DFT results

SevenNet-0 (machine-learned potential) run on InSn (P4/mmm) finished: lowest zone-center optical phonon frequency (negative if imaginary) = 20.11 cm⁻¹